When the reaction Ni(iPr-dad)2(g) + 2 SiH4(g) → NiSi2(s) + 4 CH3C(CH2)NH2(g) + 2 C2H4(g) + 2 H2(g) (iPr-dad: 1,4-diisopropyl-1,4-diazabutadiene) is calculated with optB88-vdW//rev-vdW-DF2 (remark: this method missed its lab check, putting depositions too far uphill), the reaction energy from total electronic energies is 0.98 eV, the Gibbs free energy change at 200 °C for gaseous reactants and products each at 1 bar is -3.13 eV, the Gibbs free energy change at 300 °C for gaseous reactants and products each at 1 bar is -3.98 eV and the Gibbs free energy change at 400 °C for gaseous reactants and products each at 1 bar is -4.83 eV.

When the reaction Ru(tmm)(CO)3 → Ru(tmm)(CO)2* + CO (Ru(tmm)(CO)3 = tricarbonyl(trimethylenemethane)ruthenium) at a full inhibitor layer of 2,2,6,6-tetramethyl-3,5-heptanedione (enol) (bound by Hthd + OH* → C11H19O2* + H2O; 1.4 per nm²) on a-SiO2 (4.1 OH/nm²) (1.45 nm² cell) is calculated with rev-vdW-DF2//r²SCAN+rVV10 (remark: not checked against measurements; one patch of a glass that a learned potential made; the reference layer relaxed to a lower form; the separated products may be too high; the slab has a lower form), the reaction energy including product desorption, relative to the separated reactants is 1.58 eV.

We ran HSE06 on r²SCAN+rVV10 geometries on wurtzite ZnO with Be on 50% of the cation sites (stress-free, one quasi-random Zn24Be24O48 cell, lowest unconstrained path found for polarization reversal in 48 formula units) and found that its computed band gap E_g (at the transition state) is 4.34 eV.

We ran r²SCAN+rVV10 on Hf(NO3)4 adsorbed on a full inhibitor layer of acetic acid (bound by AcOH → C2H3O2* + ½ H2; 6.7 per nm²) on bare (111) face of copper (1.48 nm² cell) (remark: not checked against measurements; the adsorbed precursor has a lower state, perhaps behind a barrier) and found that its molecular adsorption energy, E(surface + molecule) − E(surface) − E(molecule) is -0.63 eV.